Simulation summary

TaFI₄ + HF → TaF₂I₃ + HI TS (protolysis, gas phase), on the singlet potential energy surface by ωB97X-D3(BJ) -> r(Ta–I) for the bond being broken 2.94 Å, order of the breaking tantalum-iodine bond from Mayer analysis 0.55, r(H–F) for the bond being broken 1.27 Å, order of the breaking hydrogen-fluorine bond from Mayer analysis 0.30, forming Ta–F bond length 2.07 Å, Mayer bond order (MBO) of the Ta–F bond being formed 0.59